a-InGaZnO4, O atom (bonded to 1 In, 2 Ga and 1 Zn; 2.80 Å from the defect) at an O vacancy holding one H (charge +1; as H on metal; the missing O was bonded to 2 Ga and 1 Zn; nearest metals Ga at 1.8 Å, Zn at 2.0 Å, Ga at 2.8 Å, In at 2.9 Å and In at 3.4 Å)
functional: DFT (r2SCAN)
remark: such values missed their lab check; a learned potential made the glass; includes a lasting rearrangement of the glass
electric quadrupole coupling constant C_Q of the O-17 nucleus: 2.69 MHz
η (EFG): 0.67